DFT results

When TaW3 (space group P4/mmm) is calculated with HISS, the lowest zone-center optical phonon frequency (negative if imaginary) is 158.6 cm^-1.
We ran HSE06 hybrid DFT on Pb3Zn2S5 (space group R-3m) and found that its calculated band gap E_g is 0.67 eV.
When Zn6InSn (space group P-6m2) is calculated with DFT (PBEsol) (remark: doubtful), the density of states within about 0.2 eV of the Fermi energy is 0.340 states/eV per atom.
We ran PET-MAD-S 1.6 (machine-learned potential) on Cu2AgI4 (space group P-42m, tetragonal) (-2.4% biaxial strain in the (001) plane) and found that its lowest zone-center optical phonon frequency (negative if imaginary) is 41.64 cm^-1.